DFT results

Compound & Symmetry & Functional & Average volume per atom [Å³/atom] \\
\hline
TiVGe & P4/nmm & DFT-PBEsol & 14.6 \\
Cs2CuBrCl6 & I4/mmm & DFT-r2SCAN & 30.6 \\
Fr2RbNbTe4 & I-42m & DFT-HSE06 & 49.7 \\
Ca4CuNi3Si8 & C2/m & PET-OMat-S (machine-learned potential) & 17.8 \\
magnesium selenide & I-43m & LAK & 33.1 \\
KSn2S4 & Cm & DFT-HSE06 & 30.2 \\
KNCO & R3m & DFT-r2SCAN & 19.8 \\
scandium thiophosphate & P-1 & rev-vdW-DF2 & 21.6 \\
Cd2SnBr6 & C2/m & rVV10 & 31.3 \\
Ta2MnOs & P4/mmm & DFT-PBEsol & 14.8 \\
Sr4Ca3Au2 & C2/m & DFT-r2SCAN & 39.9 \\
CsKO8Br2 & R-3m & DFT-PBEsol & 18.6 \\
Ni7Cu2 & P-62m & DFT-r2SCAN & 10.8 \\
hexagonal Laves phase LuRe2 & - & DFT-PBEsol & 17.6 \\
scandium dioxide & C2/m & r2SCAN+D3(BJ) & 10.4 \\
LaCoPdSb2 & P4/nmm & DFT-r2SCAN & 21.0 \\